{"formula": "monoclinic CoLi2GeO4", "sg": "#10", "case": "[010] axis strained uniaxially by +2%", "xc": "rigid-ion Morse (force field)", "volume [Å³ per atom]": 9}